Computed values

At the DFT-PBEsol level, the band of the antisymmetric Si-N stretch of NH bonded to two Si (one mode per cell) at the reacting site after the step N-H* + SiMe3Cl → N-SiMe2Cl* + CH4 on (0001) face of beta-Si3N4 carrying 6.0 NH2 sites and 6.0 NH sites per nm² (1.5 nm² cell) (remark: not checked against measurements; the product may have lower forms) shows an infrared intensity (per cell, field normal to the surface) of 110 km/mol.